Crystal, Space group, Case, Functional, Remark, Result
Ru, P63/mmc, "randomly placed Sn atoms on Ru sites, 3.1 per 100 lattice sites", r2SCAN on PBEsol geometries, -, estimated relative weight of Ru states in the Fermi-level PDOS 99 %; estimated relative weight of Sn states in the Fermi-level PDOS 1 %
Si2 Ti1, No. 70, "random distribution of Ir on the Ti sublattice, 11.9 defects per 100 lattice sites, i.e. 36% of the Ti sublattice", r2SCAN on PBEsol geometries, "a cell changed shape, which a film might not allow", estimated relative weight of Ti states in the Fermi-level PDOS 56 %; estimated relative weight of Si states in the Fermi-level PDOS 21 %; estimated relative weight of Ir states in the Fermi-level PDOS 23 %